[r2SCAN+rVV10 on rev-vdW-DF2 geometries] adsorbate-free Al(111) surface, ordered monolayer of the phosphonic acid C11H23O3P (R-PO(OH)2 → RPO3H* + ½ H2, R = undec-10-enyl), areal density 3.63 nm⁻², 1-molecule supercell (remark: not checked against measurements): work function of the uncoated surface = 4.17 eV
[optB88-vdW on rev-vdW-DF2 geometries] adsorbate-free Ni(111) surface, ordered monolayer of the phosphonic acid C11H25O4P (R-PO(OH)2 → RPO3H* + ½ H2, R = 11-hydroxyundecyl), areal density 4.81 nm⁻², 1-molecule supercell (remark: not checked against measurements; noisy by about 0.05 eV): work function of the uncoated surface = 5.39 eV
[optB88-vdW on rev-vdW-DF2 geometries] adsorbate-free Ir(111) surface, ordered monolayer of the phosphonic acid C6H7O3P (R-PO(OH)2 → RPO3H* + ½ H2, R = phenyl), areal density 3.93 nm⁻², 2-molecule supercell (remark: not checked against measurements; noisy by about 0.05 eV): work function of the uncoated surface = 5.78 eV
[rev-vdW-DF2] adsorbate-free W(110) surface, ordered monolayer of the thiol C6HF5S (R-SH → RS* + ½ H2, R = pentafluorophenyl), areal density 2.83 nm⁻², 1-molecule supercell (remark: not checked against measurements): work function of the uncoated surface = 5.08 eV
[rev-vdW-DF2] bare Pt(111), ordered monolayer of the phosphonic acid C6H7O3P (R-PO(OH)2 → RPO3H* + ½ H2, R = phenyl), 5 molecules per nm², 2 per cell (remark: not checked against measurements): work function of the uncoated surface = 5.97 eV
[optB88-vdW on rev-vdW-DF2 geometries] adsorbate-free Rh(111) surface, ordered monolayer of the amine C18H39N (R-NH2 → RNH2*, R = octadecyl), areal density 5.36 nm⁻², 1-molecule supercell (remark: not checked against measurements; noisy by about 0.05 eV): work function of the uncoated surface = 5.47 eV
[rev-vdW-DF2] bare θ-TaN(0001), ending in Ta, ordered monolayer of the carboxylic acid C19H38O2 (R-COOH → RCOO* + ½ H2, R = octadecyl), 5.38 molecules per nm², 2 per cell (remark: not checked against measurements): work function of the uncoated surface = 5.27 eV
[optB88-vdW on rev-vdW-DF2 geometries] pristine RuAl(110), ordered monolayer of the alkyne C14H26 (R-C≡CH → RCC* + ½ H2, R = dodecyl), areal density 3.99 nm⁻², 1-molecule supercell (remark: not checked against measurements; r2SCAN+rVV10's magnetism here may be an artefact; noisy by about 0.05 eV): work function of the uncoated surface = 4.92 eV
[r2SCAN+rVV10 on rev-vdW-DF2 geometries] adsorbate-free Au(111) surface, ordered monolayer of the thiol C11H24OS (R-SH → RS* + ½ H2, R = 11-hydroxyundecyl), areal density 3.92 nm⁻², 2-molecule supercell (remark: not checked against measurements; without the herringbone reconstruction): work function of the uncoated surface = 5.30 eV
[rev-vdW-DF2] bare Ag(111), ordered monolayer of the thiol C7H8S (R-SH → RS* + ½ H2, R = benzyl), 4.63 molecules per nm², 2 per cell (remark: not checked against measurements): work function of the uncoated surface = 4.78 eV